{"formula": "reactant complex for gas-phase oxidative addition of HI to IrCl3 to give IrHCl3I", "case": "triplet", "xc": "ωB97X-D3(BJ)", "I–H distance (bond broken in the reaction) [Å]": 1.62, "Mayer bond order (MBO) of the I–H bond cleaved during the reaction": 0.95, "Ir-I bond distance (bond that forms during the reaction) [Å]": 2.60, "Mayer bond order for the iridium–iodine bond established in the course of the reaction": 0.60, "Ir-H bond distance (bond that forms during the reaction) [Å]": 3.26, "Mayer bond order for the iridium–hydrogen bond established in the course of the reaction": 0.00}